DFT results

With harmonic transition-state theory on optB88-vdW//rev-vdW-DF2, we obtain for the elementary step Ir(CH₂CHCH₂)(CO)* → Ir(CH₂CHCH₂)* + CO* on Si-terminated IrSi(011) (b < a < c setting) (remark: the same calculation in rev-vdW-DF2 missed its lab check on barriers; the barrier may be too low, as DFT didn't follow the whole path) a log10 of the forward rate constant in s⁻¹ (200 °C) of 4.1, a log10 of the forward rate constant in s⁻¹ (300 °C) of 5.7, a log10 of the forward rate constant in s⁻¹ (400 °C) of 6.8 and a log10 of the backward rate constant in s⁻¹ (300 °C, per site at unit coverages) of 8.0.
Calculations on the gas-phase oxidative addition Ru(chd)(CO)2 + SiH2Cl2 → Ru(SiH2Cl)(chd)Cl(CO)2 (chd: 1,3-cyclohexadiene) with ωB97X-D3(BJ) yield a Hirshfeld charge on the Ru in the first reactant of 0.30 e, a Si-Cl distance (reacting bond in the second reactant) of 2.04 Å, a Si-Cl Mayer bond order (reacting bond in the second reactant) of 1.18 and a Hirshfeld charge on the Si in the second reactant of 0.35 e.
With ωB97X-D3(BJ), we obtain for gaseous SnCl3(acac) (name: (acetylacetonato)trichlorotin) a shortest Sn-Cl distance (center to ligand) of 2.295 Å, a longest Sn-Cl distance (center to ligand) of 2.319 Å, a shortest Sn-O distance (center to ligand) of 2.040 Å, a longest Sn-O distance (center to ligand) of 2.120 Å, a smallest Cl-Sn-Cl angle of 98 degrees and a largest Cl-Sn-Cl angle of 121 degrees.
With optB88-vdW//r2SCAN+rVV10, we obtain for the reaction EtSH → SEt* + H* (by S-H scission; EtSH = ethanethiol) on bare Cu(111) (0.88 nm² cell) (remark: not checked against measurements) a reaction energy (from the separated reactants to the adsorbed products, with the surface annealed) of -1.27 eV.
With HSE, we obtain for substitutional Y on the Si site (Y_Si) in alpha-quartz SiO₂ in P3₂21 (charge 0, spin 1/2, about C1 symmetry, nucleus: Si with 4 O at 1.60 to 1.67 Å, 1.67 Å from the atom with the most spin) a net spin on the atom (in its Voronoi cell) of -0.003 electrons, a net s spin on the atom (in its PAW sphere) of -0.004 electrons, a net p spin on the atom (in its PAW sphere) of -0.009 electrons and a net d spin on the atom (in its PAW sphere) of 0.003 electrons.
Calculations on the dissociative (e,2e) reaction of gas-phase MoCl₅ leading to neutral MoCl₄ and the Cl⁺ ion with CCSD(T)//ωB97X-D3(BJ) (remark: not checked against measurements; some of this molecule's thresholds have a large triples correction) yield a thermochemical threshold energy at 0 K of 14.75 eV.
Calculations on the Co + Au system (two neutral atoms in free space) (lowest electronic state found, spin-unrestricted) with scalar-relativistic CCSD(T) (remark: unlike r2SCAN's) yield a net number of unpaired spins (1 Å apart) of 0.00.
With HSE06 + one-dimensional multiphonon theory, we obtain for substitutional Se on the O site (Se_O) in α-Al₂O₃ in R3̄c (net spin 0 μB at charge +2 and 1 μB at charge +1) (remark: one charge is never the lowest (negative U); a lower electronic state was found; one vibration describes it poorly; such values missed their lab check badly, and real capture can be far faster) a direct multiphonon capture cross-section at 300 K (hole capture at charge +1) of 7.1e-18 cm², a direct multiphonon capture cross-section at 150 K (hole capture at charge +1) of 1e-18 cm², a direct multiphonon capture cross-section at 450 K (hole capture at charge +1) of 1.6e-17 cm², a direct multiphonon capture coefficient at 300 K (hole capture at charge +1) of 5.7e-11 cm³/s and an activation energy of the capture cross-section near 300 K (hole capture at charge +1) of 0.06 eV.
With optB88-vdW//rev-vdW-DF2, we obtain for the reaction SiH2F2* → SiHF2* + H* on Mo(321) (remark: the same calculation in rev-vdW-DF2 missed its lab check; it probably has a faster way to split) an activation barrier from the adsorbed reactant of 0.01 eV and an energy of the transition state relative to the gas-phase reactant of -1.90 eV.
Calculations on YCu2Si2 in I4/mmm ((101) top surface, current along [010], single crystal with fully diffuse surfaces) with r2SCAN + a Boltzmann size-effect model (remark: not checked against measurements; its bulk resistivity comes from a calculation that missed its lab check) yield a square-wire resistivity at 295 K (5 nm wide) of 49.5 μΩ cm, a square-wire resistivity at 295 K (10 nm wide) of 29.4 μΩ cm and a square-wire resistivity at 295 K (20 nm wide) of 19.3 μΩ cm.
With r²SCAN, we obtain for C on Si's site near the interface of nitrided SiO2 on 4H-SiC(11-20) (0.9 Å into the 4H-SiC from interface 2, at a site bonded to 1 C + 2 N + 1 O) (remark: one site in one model; shallow levels aren't counted) a stable charge across the gap of 4H-SiC of 0.00 e.
With LAK + Boltzmann transport with a constant relaxation time, we obtain for Heusler CuNi₂Sb (r2SCAN structure) (remark: the same calculation in r2SCAN missed its lab check on Hall coefficients for a constant mean free path; the lattice has imaginary phonons at 295 K in one or more functionals) an ordinary weak-field Hall coefficient at 295 K (negative if electron-like) of 0.437 ×10⁻¹⁰ m³/C.
With r2SCAN-D4//ωB97X-D3(BJ), we obtain for the prereaction complex for HF(g) + Si(NH₂)₄(g) → NH₃(g) + SiF(NH₂)₃(g) (singlet; second reactant: a molecular model of an amino group; surface modeled: silicon nitride) (remark: not checked against measurements) an enthalpy at 298 K relative to the separated reactants of -56.4 kJ/mol.
With LC-ωPBE, we obtain for a dangling bond on a Ge atom bound to three Si atoms in the vicinity of the unstrained Si₀.₇₅Ge₀.₂₅(001)–SiO₂ interface (0.5 Å into the Si0.75Ge0.25 from interface 2, total charge 0, reaction: Ge• + H2 → Ge-H + H) (remark: one path at one site in one model; the end is hardly a minimum; the same calculation in HSE06 missed its lab check) an energy of the final state relative to the neutral dangling bond alone and H2 in the gas of 1.28 eV.
Calculations on the anatase polymorph of TiO₂ ((100) film at +1% biaxial strain, space group Imma, the ideal anatase cell's axes) with DFT-LDA (remark: the same calculation in r2SCAN+rVV10 missed its lab check; r2SCAN+rVV10 missed a lab check of how strain shifts anatase's soft mode) yield a soft-mode frequency along a of 259 cm-1, a soft-mode frequency along b of 218 cm-1, a soft-mode frequency along c of 339 cm-1, a soft-mode share of the ionic permittivity along a of 0.71, a soft-mode share of the ionic permittivity along b of 0.83 and a soft-mode share of the ionic permittivity along c of 1.
Calculations on the gas-phase dissociation Si(OMe)2⁺ → Si(OMe) + OCH3⁺ (rearranged) with ωB97M-V//ωB97X-D3(BJ) (remark: not checked against measurements) yield a dissociation energy at 0 K of 3.38 eV.